Simulation summary

CH2CHCH2 on CO-precovered Ir(211) (7.3 CO/nm²), 1.09 nm² cell
functional: r2SCAN+rVV10//rev-vdW-DF2
remark: the same calculation in rev-vdW-DF2 missed its lab check on clean surfaces; the layer rearranges into a higher form than its reference, and a lower one may exist; the layer has a lower arrangement that the search missed
formation energy with CH4(g) and H2(g) as reference states: 1.70 eV
change in adsorption energy relative to the clean surface (positive = weaker binding): 0.87 eV

TiO(CH3CH(CH3)O)2 adsorbed on N/Ti-terminated TiN(100)
functional: optB88-vdW//rev-vdW-DF2
remark: the same calculation in rev-vdW-DF2 missed its lab check
E_form using solid Ti and CH4, H2O and H2 gases as references: -2.23 eV

B_i near the a-Al2O3/a-InGa3Zn2O8 interface, 1.4 Å into the amorphous InGa3Zn2O8 from interface 2, bonded to 4 O at charge +3, bonded to 1 Ga + 2 O at charge +1, Fermi level at the VBM of amorphous InGa3Zn2O8, against α-rhombohedral B
functional: HISS
remark: one site in one model; includes a wider rearrangement of the stack; not checked against measurements
E_form(q = +2): -6.37 eV

cyclopentadienyl complex [AlCp(CH3CH(CH2)CH3)2] on the (Al,Ru)-terminated RuAl(110) facet
functional: optB88-vdW//rev-vdW-DF2
remark: the same calculation in rev-vdW-DF2 missed its lab check; an adsorbate's ring lies on the surface, and has nearly left its metal
energy of formation from gaseous Al(CH3CH(CH2)CH3)2Cp: -3.24 eV
formation energy (reference species: Al(s), CH4(g), H2(g)): 7.42 eV